Formula; Space group; System; Theory; Remark; Surface energy [J/m²]; experimental value
(001)-oriented Ta₂CuNaO₆ surface; P4₂/nmc; -; r2SCAN meta-GGA; may be polar; 1.2; -
(110)-oriented ZnHf₃N surface; Pm3̄m; -; r2SCAN meta-GGA; -; 2.1; -
(113)-oriented Be₃Rh₂Co₂Si surface; P4̄m2; treated as non-magnetic; r2SCAN meta-GGA; -; 2.8; -
zinc-blende GaP; F-43m; (331) surface; r2SCAN meta-GGA; may be polar; 1.2; GaP (zinc-blende, F-43m): surface energy 1.9 J/m² ((110) face)
Lu2Hf2Ti2Ga3N3; Cmc21; (021) surface; r2SCAN meta-GGA; -; 1.8; -
ZrN (zirconium(III) nitride); P6₃/mmc; (101̄2) slab; r2SCAN meta-GGA; -; 2.1; -
HfTi3O; Pm-3m; (111) surface; DFT (PBEsol); -; 2.1; -
(122)-oriented Ti₃P surface; Pnma; -; DFT (PBEsol); -; 2.3; -